{"formula": "a-InGaZnO₄ at a low density of 5.53 g/cm³", "case": "O atom (bonded to 2 In and 1 Zn at 1.90 to 2.07 Å), defect-free quenched configuration #8", "xc": "LAK on r2SCAN geometries", "remark": "such values missed their lab check; a learned potential made the glass", "electric quadrupole coupling constant C_Q of the O-17 nucleus [MHz]": 4.82}